We ran DFT (r2SCAN) on an O vacancy with 2 N in place of 2 O beside it near the interface of amorphous SiO2 on amorphous InGaZnO4 (1.6 Å into the amorphous SiO2 from interface 1) (remark: one site in one model; includes a wider rearrangement of the stack; the same calculation in HSE06 missed its lab check) and found that its transition level above valence band of amorphous InGaZnO4 (+3/+1) is 0.91 eV and its transition level above valence band of amorphous InGaZnO4 (+1/0) is 1.35 eV.

When oxygen-vacancy–nitrogen complex near the interface of an amorphous Al2O3 film on amorphous InGaZnO4 (0.2 Å into the amorphous InGaZnO4 from interface 1) is calculated with hybrid DFT (HSE06) (remark: one site in one model; one charge is only metastable; the glass itself may hold the carrier; the defect moves or rebonds away from this site; includes a wider rearrangement of the stack; its depth differs with its charge; this method missed its lab check), the transition level above valence band of amorphous InGaZnO4 (+4/+3) is 3.24 eV.

We ran HISS on Zn on Hf's site near the interface of amorphous HfO2 on amorphous InGaZnO4 (5.5 Å into the amorphous HfO2 from interface 2, at a site bonded to 7 O) (remark: one site in one model; involves a charge at which the stack's own anions bond to each other; the same calculation in HSE06 missed its lab check) and found that its transition level above valence band of amorphous InGaZnO4 (0/-2) is 2.29 eV.